crystal	space group	theory	result
SnInZnCl$_5$	C2/c	hybrid DFT (HSE06)	calculated minimum direct energy gap 3.91 eV; calculated SOC-corrected band gap 3.71 eV; calculated E$_g$^dir (with SOC) 3.86 eV
Zn$_{16}$AuSc$_2$	R3m	DFT (r2SCAN)	enthalpy of formation -0.24 eV per atom
Nb$_2$BS	P6$_3$/mmc	DFT (r2SCAN)	K$_0$ 191 GPa
AuCsSe$_2$S	C2/c	r2SCAN+rVV10 shifted to the HSE06 gap	n (E ∥ b, λ = 589 nm) 2.67; index of refraction at 589 nm for light polarized 14° from the c-axis 2.68; index of refraction at 37° to the a-axis for a wavelength of 589 nm 3.05
TiTlCsSe$_3$	C2/m	hybrid DFT (HSE06)	calculated bandgap 2.18 eV
2H-silver nickelate	P6$_3$/mmc	r2SCAN+U	reflection dip wavelength λ$_{dip}$ 480 nm; R$_{min}$ at the reflectivity dip 16 %
Zr$_2$Sc	C2/c	DFT (r2SCAN)	intraband plasma frequency 2.87 eV; √⟨v_F²⟩ 2.81 ×10⁵ m/s; bulk resistivity × electron mean free path 18.3 ×10⁻¹⁶ Ω m²; plasma frequency along the direction where it is lowest 2.66 eV; highest plasma frequency ω$_p$ in any direction 3.02 eV; ρλ along the most favorable axis 17.1 ×10⁻¹⁶ Ω m²
La2Ni4Sn3Ge	P-4m2	DFT (r2SCAN)	intensity reflection coefficient at 450 nm 40 %; intensity reflection coefficient at 550 nm 43 %; intensity reflection coefficient at 633 nm 49 %; intensity reflection coefficient at 650 nm 49 %